Computed values

* cation-codoped polar orthorhombic Hf0.5Zr0.5O2 containing Al (9.38% of cation sites) and V (9.38% of cation sites), stress-free, Hf13Zr13Al3V3O64 SQS supercell, one configuration: r²SCAN+rVV10 volume per cation site 33.02 Å³, mean polar displacement of the anions from their fluorite sites 0.183 Å
* polar orthorhombic HfO2 (space group 29) with cation-site Gd at 12.5% and compensating O vacancies on 3.12% of the O sublattice, +2% biaxially strained (111) film, disorder represented by a single Hf28Gd4O62 SQS, concerted polarization flip via Pbcm as the oxygens pass between cations from one side of their plane to the other: r²SCAN+rVV10 (remark: 4f levels left out) volume per cation site (at the transition state) 34.25 Å³, calculated band gap (at the transition state) 3.88 eV
* polar orthorhombic (space group No. 29) ZrO2 with Mg on 3.12% of cation sites, compensating V_O on 1.56% and uncompensated V_O on 1.56% of O sites, stress-free, one Zr31MgO62 SQS, most favourable unconstrained ferroelectric reversal path identified in a cell of 32 f.u.: r²SCAN+rVV10 volume per cation site (at the transition state) 33.78 Å³, calculated band gap (at the transition state) 1.67 eV
* tetragonal (P42/nmc) HfO2 with La on 6.25% of the cation sites and H on 3.12% of the anion sites, stress-free, one quasi-random Hf30La2O62H2 cell: r²SCAN+rVV10 (remark: the tetragonal cell is distorted, and is tetragonal only on average) volume per cation site 33.63 Å³
* wurtzite-structure ZnS with 25% of its cation sites occupied by Cd, stress-free, one Zn36Cd12S48 SQS, most favourable unconstrained ferroelectric reversal path identified in a cell of 48 f.u.: r²SCAN+rVV10 volume per cation site (at the transition state) 42.31 Å³, c/a ratio (at the transition state) 1.637, calculated band gap (at the transition state) 2.36 eV
* polar orthorhombic (Pca21) ZrO2 with Er on 6.25% of the cation sites and compensating vacancies on 1.56% of the O sites, (111) film at +2% biaxial strain, one quasi-random Zr30Er2O63 cell, uniform polarization reversal with the polar and spacer layers swapping roles: r²SCAN+rVV10 (remark: 4f levels left out) volume per cation site (at the transition state) 34.77 Å³, calculated band gap (at the transition state) 4.01 eV
* polar orthorhombic Hf0.5Zr0.5O2 (space group 29) with cation-site Sr at 3.12% and compensating O vacancies on 1.56% of the O sublattice, (001) epitaxial film, +2% biaxial strain, alloy modeled by one Zr16Hf15SrO63 SQS, polarization reversal of 32 formula units along the lowest path found without constraints: r²SCAN+rVV10 volume per cation site (at the transition state) 34.94 Å³, calculated band gap (at the transition state) 4.00 eV
* O-deficient orthorhombic Pca2_1 Hf0.5Zr0.5O2 with uncompensated vacancies on 3.12% of the O sites, Hf16Zr16O62 SQS (one configuration), (001) film strained biaxially by -2%, collective polarization reversal, o-t-o path: r²SCAN+rVV10 volume per cation site (at the transition state) 32.58 Å³, calculated band gap (at the transition state) 1.37 eV